With G₀W₀@r2SCAN (with r2SCAN's spin-orbit coupling added), we obtain for HgTl2S4 [I-4, #82] a calculated direct bandgap Eg,dir (G0W0 with SOC) of 1.14 eV and a calculated minimum direct gap minus fundamental gap from G0W0 with spin-orbit coupling of 0.00 eV. With r2SCAN+U, we obtain for NiLaO2 [C2/m, #12] a largest site-resolved magnetic moment of 0.92 μ_B, a saturation magnetization of 0.00 T and a lowest energy among non-FM spin configurations, referenced to FM of -3 meV per magnetic atom. Calculations on rhombohedral double perovskite OsCrSr2O6 (transition: Curie) with HSE06 fit to orders, Monte Carlo yield a TC from Jij fitted to HSE06 energies of spin configurations of 499 K. Experiment gives it a Curie temperature of 725 K. Calculations on Ti5NdSb [I4mm, #107] with r2SCAN meta-GGA (remark: 4f levels left out) yield a calculated band gap of 0.00 eV.